Calculated properties

rev-vdW-DF2 run on hydroxyl-terminated α-Al₂O₃(1-102) (4.1 terminal + 4.1 bridging OH per nm²), ordered monolayer of the silanetriol C18H40O3Si (O-H* + R-Si(OH)3 → O-Si(OH)2R* + H2O, R = octadecyl), 4.11 molecules/nm², 1 per cell (remark: this kind of calculation missed its lab check; the silanes aren't cross-linked) finished: monolayer thickness (from the uncoated surface's top atom to the molecules', not counting H) = 17.2 Å
rev-vdW-DF2 run on bare Rh(111), ordered monolayer of the amine C6H7N (R-NH2 → RNH2*, R = phenyl), 4.02 molecules per nm², 2 per cell (remark: this kind of calculation missed its lab check) finished: monolayer thickness (from the uncoated surface's top atom to the molecules', not counting H) = 5.3 Å
rev-vdW-DF2 run on clean rutile TiO₂ (110) surface, ordered monolayer of the thiol C6HF5S (R-SH → RS* + H*, R = pentafluorophenyl, H* on a surface anion), 2.09 molecules/nm², 2 per cell (remark: this kind of calculation missed its lab check; sensitive to the slab's thickness) finished: monolayer thickness (from the uncoated surface's top atom to the molecules', not counting H) = 3.9 Å